Computed values

We ran r²SCAN+rVV10 on YAl3S6 (Pbca) and found that its calculated band gap is 2.83 eV.

We ran DFT (r2SCAN) on Ca3TiOS4 (P-1) and found that its volume is 20.7 Å³ per atom.

We ran DFT (r2SCAN) on Ba10Ni5O17 (Immm) and found that its density is 6.30 g/cm³, its energy above competing phases is 15 meV/atom, its cohesive energy is 5.11 eV/atom and its states at Fermi level is 0.22 per eV per atom.

We ran r²SCAN+rVV10 on lead polonide (PbPo) (Fm-3m) and found that its magnetic moment is 0.00 μB per atom.

When Au2ScRuO6 (Cmmm) is calculated with DFT (r2SCAN), the magnetic moment is 0.00 μB per atom.

When MgAl2Se4 (P2) is calculated with r²SCAN+rVV10, the magnetic moment is 0.00 μB per atom.

We ran DFT (r2SCAN) on Hf2Sn4Nb2O13 (P1) and found that its volume is 14.8 Å³ per atom.

We ran DFT (r2SCAN) on MnFeSn (Cmcm) and found that its volume is 16.0 Å³ per atom.